Simulation summary

[rev-vdW-DF2] SiO₂(101) (α-cristobalite, 4.9 single silanols/nm²), band of the rock of CH3 bonded to Al (5 modes per cell) at the reacting site after the step O-SiMe3* + Al2Me6 → O-Al2Me5* + SiMe4 (earlier: SiMe3(NMe2) binds at O-H and loses NMe2 as HNMe2), in-plane cell area of 1.6 nm² (remark: such values missed their lab check in r2SCAN+rVV10; the product may have lower forms; less sure, as it couples to atoms that were held): intensity-weighted average harmonic wavenumber = 607 cm^-1
[r²SCAN] amorphous Ga-Zn-O with Ga:Zn = 2:1, O atom (bonded to 2 Ga and 1 Zn; 2.69 Å from the defect) at an O vacancy holding one H (charge +1; as H on metal; the missing O was bonded to 3 Ga; nearest metals Ga at 1.6 Å, Ga at 2.2 Å, Ga at 2.7 Å, Zn at 3.2 Å and Ga at 3.5 Å) (remark: not checked against measurements; a learned potential made the glass; without the cell's charged background, about 0.2 eV higher per unit of positive charge; with the core hole its sign may differ): initial-state contribution to the O 1s binding energy shift from the average over O atoms in the defect-free film = 0.06 eV, initial-state chemical shift of the O 1s XPS binding energy from the same atom's defect-free value = -0.04 eV
[RPBE] Si dangling bond (three C back bonds) near the interface of SiO₂ with the polar faces of 4H-SiC, 0.8 Å into the 4H-SiC from interface 1, the Si face, (0001), of 4H-SiC against SiO2, total charge 0, reaction: Si-H + H′2 → Si-H′ + HH′ (remark: one path at one site in one model; an end point may not be fully relaxed; the reactants have a lower arrangement; the same calculation in HSE06 missed its lab check): initial-state energy relative to the isolated neutral passivated site and gas-phase H₂ = 0.41 eV
[LAK with a full core hole on r2SCAN geometries] amorphous In-Ga-O with In:Ga = 1:2, O atom (neighbours Ga at 1.90 Å (which has 5 O), In at 2.04 Å (6 O), In at 2.07 Å (5 O); 3.62 Å from the defect) at an O vacancy (charge 0; the missing O was bonded to 1 In and 2 Ga; nearest metals Ga at 1.4 Å, Ga at 2.0 Å, In at 2.1 Å, Ga at 3.4 Å and Ga at 3.4 Å), 1 eV smearing, energy calibration from the experimental ZnO peak position (remark: such values missed their lab check; a learned potential made the glass): rising-edge energy at 0.25 Mb in the O K-edge absorption spectrum = 531.43 eV, E_centroid (O K-edge XAS, 528–548 eV) = 538.87 eV, E_peak (O K-edge XAS, peak 1 of 2) = 532.4 eV, O K-edge absorption peak energy (2nd of 2 peaks) = 538.4 eV
[ωB97X-D3(BJ)] gaseous Rh(C2H4)(acac)(NH2)2, acac: acetylacetonate: magnitude of the dipole moment = 2.22 D
[r2SCAN+rVV10 with HSE06 band edges] stibnite Sb2S3 (Pnma), Ag on Sb's site, on the 4c site with 6 S neighbours at a mean 2.84 Å (remark: a lower state may be missing; less sure for a partly filled d or f shell): E(0/2+) - E_VBM = 0.34 eV, E_CBM - E(0/2+) = 1.48 eV
[BEEF-vdW on rev-vdW-DF2 geometries] clean anatase TiO₂(101) surface, ordered monolayer of the phosphonic acid C12H24F3O3P (R-PO(OH)2 → RPO3H* + H*, R = 12,12,12-trifluorododecyl, H* on a surface anion), 3.88 molecules/nm², 3 per cell (remark: this kind of calculation missed its lab check; such changes were mostly too negative; protons moved, so the layer isn't quite the equation's product): work function change upon coating (vacuum level shift, no band bending) = -0.35 eV
[PBE0-D3(BJ) on r2SCAN+rVV10 geometries] amorphous InGaZnO4, reaction Ga-O + CH3OH → Ga-OCH3 + H-O of one molecule with one Ga-O bond, at one 1.85 Å bond picked as typical, with the attacked Ga bonded to 4 O, and the leaving O to 1 Ga, 1 Zn and 1 In at angles of 112° and 119° to the bond (remark: a learned potential made the glass): computed HOMO–LUMO gap at Γ of the initial molecule-free cell = 3.34 eV
[r2SCAN+rVV10//rev-vdW-DF2] reaction Al(CH3)2Cl* → Al(CH3)2* + Cl* on Al-terminated RuAl(100) precovered with 1.9 tmm per nm², 1.07 nm² cell, tmm: trimethylenemethane (remark: the same calculation in rev-vdW-DF2 missed its lab check on clean surfaces' barriers; the barrier may be too high, as the path starts above the reactants' lowest state; the program warned about an electronic state): intrinsic activation energy of the surface step, from the adsorbed reactant = 0.79 eV, E_TS relative to the gas-phase reactant = -1.21 eV, transition-state energy relative to that on the clean surface, both referenced to the gas phase = 0.07 eV
[r2SCAN+rVV10] adsorbate-free Mo(110), band of the symmetric Mo-C stretch of CH3 bonded to three Mo (one mode per cell) at the reacting site after the step NMe2* → NMe* + CH3* (earlier: NMe2 is adsorbed alone), in-plane cell area of 1.1 nm² (remark: the product may have lower forms): mean bond length ⟨r⟩ of the stretching bonds = 2.353 Å, k_∥ (Cartesian, interatomic, along the bond) = 3.5 eV/Å², relative contribution of the named vibration to the band = 75 %
[r2SCAN ΔSCF on r2SCAN+rVV10 geometries] bare α-Al2O3(0001), Cl atom (in Cl2Si; bonded to Si, and to Al of the surface; Cl-Si 2.35 Å, Cl-surface Al 2.28 Å) of the adsorbed product of the step SiCl3* → SiCl2* + Cl* (earlier: Si2Cl6 dissociates at its bond to SiCl3; SiCl3 = trichlorosilyl), coverage 0.73 per nm² (remark: not checked against measurements; the product may have lower forms): Cl 2p3/2 binding energy shift relative to Cl bonded to Si in gas-phase Si₂Cl₆ = -1.25 eV, initial-state term of ΔE_B(Cl 2p3/2) relative to Cl attached to Si in Si₂Cl₆ gas = -0.25 eV, electronic relaxation part of the chlorine 2p3/2 XPS shift, referenced to Cl attached to Si in Si₂Cl₆ vapour = -1.00 eV
[HSE06 on r2SCAN+rVV10 geometries] antipolar orthorhombic (Pbca) Hf0.5Zr0.5O2 with Al on 6.25% of the cation sites and Ta on 6.25% of the cation sites, clamped to the polar phase's (001) plane at -2% biaxial strain, in its own lowest orientation, one quasi-random Hf14Zr14Al2Ta2O64 cell (remark: not checked against measurements): computed bandgap (counting any defect levels) = 5.20 eV
[r2SCAN+rVV10] TiN(111) with one monolayer of O continuing the lattice at the next N sites, every third O carrying H, band of the Mo-Cl stretch of Cl bonded to Mo (mixed with the motion of the slab's own bonds; one mode per cell) at the reacting site after the step O-H* + MoO2Cl2 → O-MoO2Cl* + HCl, in-plane cell area of 0.9 nm² (remark: not checked against measurements; an idealized termination; the product may have lower forms): infrared intensity per cell for polarization perpendicular to the surface = 22 km/mol
[r2SCAN+rVV10] an antiparallel bilayer of GaSe-type AlSe on GaSe with its upper layer shifted 5/6 of the cell's long diagonal from AbbA AccA stacking, sites lettered from the bottom, anions in capitals, strained to a common lattice, AbbA BaaB is at 1/3 (remark: not checked against measurements): total energy relative to AbbA BaaB stacking = 39.72 meV per unit cell, interlayer spacing d (between the facing atomic planes) = 3.696 Å, potential step (top vacuum minus bottom vacuum) = 22.0 mV
[HSE06] diamond-cubic Ge (No. 227), complex formed by C on a lattice site and N on a lattice site, most stable geometry for each charge state (remark: a charge isn't stable at this strain): ε(-1/-2) − E_VBM at ΔV/V = +1.5% (hydrostatic) = 0.289 eV, charge transition level ε(-1/-2) relative to the VBM at +2% biaxial strain in the (001) plane, most favorable defect orientation = -0.169 eV
[PW6B95-D3(BJ)//ωB97X-D3(BJ)] the gas-phase silylation InF3 + SiHCl3 → In(SiCl3)F2 + HF (remark: not checked against measurements): enthalpy barrier at 298 K with respect to the free reactants on the singlet potential energy surface = 80.2 kJ mol⁻¹
[rev-vdW-DF2//r2SCAN+rVV10] otherwise unpassivated InSb(110) surface, reaction CH3* + H* → CH4(g) (recombinative desorption) at two bonded surface atoms (In-CH3 and Sb-H), A = 1.80 nm² per surface cell (remark: r2SCAN+rVV10 missed its lab check on barriers): E_a = 1.23 eV, reverse reaction barrier relative to the adsorbed product state = 2.15 eV
[r2SCAN+rVV10] a single Mo adatom on two layers of pseudomorphic Pd on Cu(100) (remark: a lower site may have been missed; the adatom is partly embedded, or the surface buckles under it; probably depends on the cell's size; functionals disagree on its spin; the added element's arrangement is assumed): energy change on exchange with a top-layer atom = -1.900 eV
[PBEsol on r2SCAN geometries] NbSi₂ (No. 180), Sn-for-Nb substitution (remark: not checked against measurements): solution energy of Sn relative to bulk Sn and bulk Nb = 5.07 eV
[HSE06 on r2SCAN geometries] non-crystalline In–Ga–Zn oxide with [In]:[Ga]:[Zn] = 1:4:1, Zn atom (neighbours O at 1.90, 2.05, 2.07 and 2.39 Å; H at 1.64 Å; nearest metal Ga at 2.79 Å; 1.64 Å from the defect) at an O vacancy holding one H (charge -1; as H on metal; the missing O was bonded to 3 Ga and 1 Zn; nearest metals Ga at 1.5 Å, Ga at 1.8 Å, Zn at 2.2 Å, Ga at 2.4 Å and Zn at 3.4 Å) (remark: such values missed their lab check; a learned potential made the glass; it may ionize in a larger cell; metals trap two of the electrons, and in HSE06 such forms are almost never as stable as charge +1): ⁶⁷Zn quadrupole coupling C_Q (eQV_zz/h) = -22.5 MHz, EFG asymmetry parameter η = 0.58
[ωB97M-V//r2SCAN+rVV10] MoCl₅ adsorbate on the (010) face of fluorinated β-Ga₂O₃, 2.9 terminal F/nm² and 8.7 bridging F/nm², coverage 0.73 × 10¹⁴ cm⁻², molecular state (remark: not checked against measurements; the surface is metastable, as it has a lower form; at best metastable, as a reacted form is lower in r2SCAN+rVV10): adsorption energy, negative when adsorption is favourable = -1.88 eV
[ωB97M-V//ωB97X-D3(BJ)] the gas-phase dissociation SiH(NMe2)⁺ → SiH + NMe2⁺ (rearranged) (remark: not checked against measurements): reaction energy for dissociation at 0 K = 1.76 eV
[DD-PBE0 on r2SCAN geometries] an extra Ga atom in amorphous Zn2SiO4, charge +1, Fermi level at mid-gap, mean over cells' lowest sites (remark: not checked against measurements; a learned potential made the glass): solution energy relative to an isolated Ga atom = -3.74 eV
[rev-vdW-DF2] elementary step Ta(CH₃)₃Cl₂* → Ta(CH₂)(CH₃)₂Cl₂* + H* on Al₃Ta(110) (Al termination) with CH₃ pre-adsorbed at 7.2 per nm², in-plane cell area 1.4 nm² (remark: this method missed its lab check on clean surfaces' barriers; the layer has a lower arrangement that the search missed; a lower path may have been missed): intrinsic activation energy of the surface step, from the adsorbed reactant = 1.74 eV, E_TS relative to the gas-phase reactant = 1.38 eV